Simulation summary

At the r2SCAN+U level, Fe₃V(PO₄)₄ (#6) shows a bulk modulus K of 62 GPa.